Formula	Space group	Method	Remark	Formation enthalpy [eV/atom]
Heusler TiRu₂Al	Fm3̄m, No. 225	PBEsol	-	-0.74
LiAgF₂	P6₃/mmc, No. 194	PBEsol	-	-1.93
SrAl₂B₂O₇	R32, No. 155	SevenNet-l3i5 (machine-learned potential)	-	-2.86
Eu₅Ru₃Al₂	I2₁3, No. 199	PBE+U	-	-0.01
Zn3S2Te	P3m1	SevenNet-0 (machine-learned potential)	-	-0.64
Sn4Ge3Pb3	Imm2	revTPSS	doubtful: it includes the strain energy of another functional's geometry	0.23
ZrTaC₂	Pmm2, No. 25	PET-MAD-S 1.6 (machine-learned potential)	-	-0.29
CdIn₂SnO₆	P6̄m2, No. 187	rev-vdW-DF2	doubtful: it includes the strain energy of another functional's geometry	-1.44